DFT results

crystal	system	theory	remark	result
perfect crystal of bcc Mo	pulled normal to (111) at 0 K with the lateral lattice held and no shear, in its smallest cell, which allows no slip	r2SCAN	-	mean lateral stress (at the highest normal stress, tension positive) 30.7 GPa
Cd substituting for Al at the Σ5 (210)[001] symmetric tilt grain boundary in fcc Al	one Cd atom per 0.18 nm² of boundary, pulled along its normal at 0 K with the lateral lattice held, 32-site bicrystal 4.0 Å across at its narrowest with boundaries 15 Å apart	r2SCAN	-	mean lateral stress (at the highest normal stress, tension positive) 4.8 GPa; shear stress on the boundary plane (at the highest normal stress) 0.0 GPa
Te segregated to a substitutional site at the Σ5 (210)[001] STGB in fcc Cu	0.14 nm² of boundary per Te atom, tensile test along the boundary normal at T = 0 K, in-plane lattice constants held fixed, 30-site bicrystal, shortest in-plane dimension 3.6 Å, boundary separation 12 Å	r2SCAN	a rearranged structure's, as it gave way in part first, so it may depend much on the loading steps	mean lateral stress (at the highest normal stress, tension positive) 5.8 GPa; shear stress on the boundary plane (at the highest normal stress) 0.0 GPa
Σ9 (221)[1-10] symmetric tilt grain boundary in CsCl-type NiAl	elongated perpendicular to the interface at 0 K, in-plane lattice constrained, 56-site bicrystal, least width 4.0 Å, interfaces separated by 14 Å, 450 eV cutoff	r2SCAN	a lower structure of the boundary may exist	mean lateral stress (at the highest normal stress, tension positive) 14.4 GPa; shear stress on the boundary plane (at the highest normal stress) 0.0 GPa